1. In-Ga-O in the amorphous phase (In:Ga at. ratio 1:5), H atom (of a hydroxyl; nearest O at 0.987 and 1.68 Å; its O has Ga at 1.84 Å (which has 4 O), In at 2.10 Å (6 O)) at interstitial H (charge -1; as a hydroxyl; nearest metals Ga at 2.2 Å, In at 2.6 Å, Ga at 2.8 Å, Ga at 2.8 Å and Ga at 3.1 Å): r2SCAN meta-GGA (remark: such values missed their lab check, which had only other elements; a learned potential made the glass; metals trap two of the electrons, and in HSE06 such forms are almost never as stable as charge +1; includes a lasting rearrangement of the glass) ²H QCC (C_Q) 0.220 MHz, η_Q 0.10